First-principles data

| formula | case | functional | zero-point correction to the barrier height measured from the adsorbed reactants [eV] | zero-point energy of the transition state relative to that of the isolated reactants [eV] | ΔZPVE from isolated reactants to isolated products [eV] |
|---|---|---|---|---|---|
| α-cristobalite SiO2(101) with 4.9 single silanols per nm² | reaction O-Al(iBu)2* + H → O-Al(iBu)* + isobutane (ligand's removal by a hydrogen atom; following O-H* + Al(iBu)3 → O-Al(iBu)2* + isobutane; the grafted Al is bonded to one O and one OH of the surface), 1.63 nm² cell | r2SCAN+rVV10 | 0.12 | 0.13 | 0.30 |